First-principles data

crystal & symmetry & theory & result \\
\hline
In$_2$Ga$_5$N$_4$As$_3$ & Cm, no. 8 & r2SCAN & lowest optical phonon at the zone centre (negative if imaginary) 56.97 cm⁻¹ \\
Al4NPSbAs & I-4 & PBEsol & formation energy -0.51 eV/atom \\
Ga$_4$NP$_2$As & Pmm2, no. 25 & r2SCAN & density 4.887 g/cm³; mean distance to the nearest neighbour 2.250 Å; lattice constant a 3.741 Å; lattice constant b 3.741 Å; lattice constant c 10.44 Å; mean distance from the Ga site to its first shell of neighbours 2.263 Å \\
Mg$_2$YFe$_2$ & I4/mmm, no. 139 & r2SCAN & formation energy 0.22 eV/atom \\